DFT-HSE06 run on α-quartz SiO2 [P3221], Ge on Si's site next to P on Si's site, charge 0, spin 1/2, about C1 symmetry, nucleus: O with 1 P at 1.49 Å and 1 Ge at 2.12 Å, 2.12 Å from the atom with the most spin (remark: this charge is never the stable one) finished: principal component of A(¹⁷O) with the smallest absolute value = -155 MHz, principal component of A(¹⁷O) with the second-largest magnitude = -155 MHz, ¹⁷O HFC principal value A_ii (greatest in magnitude) = -218 MHz, core spin-polarisation contribution to A_iso(¹⁷O) = 14.7 MHz
DFT-HSE06 run on o-hafnium oxide [Pca21], substitutional nitrogen impurity at the oxygen site, charge 0, spin 1/2, on the O site with 3 Hf at a mean 2.10 Å, about C1 symmetry, nucleus: O with 4 Hf at 2.12 to 2.26 Å, 2.8 Å from the atom with the most spin (remark: the electron may be partly the host's own) finished: principal component of A(¹⁷O) with the smallest absolute value = -4.55 MHz, principal component of A(¹⁷O) with the second-largest magnitude = -4.61 MHz, ¹⁷O HFC principal value A_ii (greatest in magnitude) = -16.9 MHz, core spin-polarisation contribution to A_iso(¹⁷O) = 3.12 MHz
DFT-HSE06 run on α-alumina, complex of a substitutional nitrogen impurity at the oxygen site and a hydrogen interstitial defect, charge +1, spin 1/2, about C1 symmetry, nucleus: O with 4 Al at 1.86 to 2.00 Å, 2.68 Å from the atom with the most spin finished: principal component of A(¹⁷O) with the smallest absolute value = 0.94 MHz, principal component of A(¹⁷O) with the second-largest magnitude = 1.00 MHz, ¹⁷O HFC principal value A_ii (greatest in magnitude) = -18.9 MHz, core spin-polarisation contribution to A_iso(¹⁷O) = 5.25 MHz